Q: What does transition-state theory on HSE06-D3(BJ)//r²SCAN+rVV10 give for the reaction Ru(EtCp)2 → C14H17Ru* + H* (by C-H scission; Ru(EtCp)2 = bis(ethylcyclopentadienyl)ruthenium) on model native oxide of Mo: a-MoO₃, 4.1 OH nm⁻² (1.46 nm² cell, gas at 10 Pa) (remark: r2SCAN+rVV10 missed its lab check on sticking probabilities; a lower path may exist; an electron probably moves on adsorption; its electronic state is in doubt; one patch of a glass that a learned potential made; the adsorbed molecule is an ion; with estimated vibrations)?
A: The common logarithm of the forward reaction rate coefficient (per second, from the adsorbed state) at 250 °C is -3.2.

Q: What does TASK on r²SCAN geometries give for InAs (F-43m) with C replacing 3.12% of the As atoms (5.6×10²⁰ cm⁻³) (periodic array of neutral dopants, at the undoped r2SCAN+rVV10 lattice, no spin-orbit coupling) (remark: the same calculation in HSE06 missed its lab check)?
A: The computed dopant-induced band-gap change ΔEg between host-derived band edges is -0.110 eV.

Q: What does RPBE//rev-vdW-DF2 give for HCN* → CN* + H* on the Si-terminated C54-TiSi₂(111) surface?
A: The activation barrier relative to the adsorbed reactant is 1.40 eV and the transition-state energy referenced to the vapour-phase reactant is 0.65 eV.

Task: estimate the RPBE + a Boltzmann size-effect model result for Pd₂Nb (Immm) (averaged over orientations, single crystal with fully diffuse surfaces) (remark: not checked against measurements; its bulk resistivity comes from a calculation that missed its lab check).
Answer: square-wire resistivity at 295 K and 5 nm linewidth 36.9 micro-ohm cm, square-wire resistivity at 295 K and 10 nm linewidth 25.9 micro-ohm cm, square-wire resistivity at 295 K and 20 nm linewidth 20.4 micro-ohm cm and square-wire resistivity at 295 K and 50 nm linewidth 17.2 micro-ohm cm

Q: What does DD-r²SCAN give for the hydrogen interstitial neighboring a nitrogen substitutional on oxygen in alpha-aluminium oxide (R-3c) (in its lowest form at each charge) (remark: the pair may not be bound; not checked against measurements)?
A: The trap level Et − Ev (2-/0) is 8.11 eV, the pressure coefficient of the (0/-2) charge transition level with respect to the valence band edge is 18 meV/GPa and the linear pressure coefficient of E_CBM − ε(0/-2) is 33 meV/GPa.

Q: What does PBE0-D3(BJ)//ωB97X-D3(BJ) give for the unimolecular decomposition of FeH(CO)₂(g) to Fe(CO)₂(g) and H(g) (remark: not checked against measurements; the double hybrid and the other functionals disagree; a ground state's spin is unsure)?
A: The bond cleavage energy at 0 K is 2.39 eV.

Q: What does HSE06 + Boltzmann transport with a constant mean free path give for 1H-AlCaSi (P-6m2) (r2SCAN structure) (remark: the same calculation in r2SCAN missed its lab check; the mean Hall coefficient's sign depends on the scattering that is assumed)?
A: The ordinary low-field Hall coefficient RH for B ∥ a at 295 K (negative for electrons) is -0.284 ×10⁻¹⁰ m³/C, the ordinary Hall coefficient R0 in the low-field limit (T = 295 K, H ∥ c, negative for electrons) is -1.86 ×10⁻¹⁰ m³/C and the 295 K ordinary Hall coeff. (low field, avg. over directions, − for electrons, + for holes) is -0.809 ×10⁻¹⁰ m³/C.

Q: What does ωB97M-V//ωB97X-D3(BJ) give for gaseous GeHEt (name: ethylhydridogermanium)?
A: The cation relaxation energy (E_relaxed − E_neutral geometry) is -0.40 eV and the anion relaxation energy (E_relaxed − E_neutral geometry) is -0.05 eV.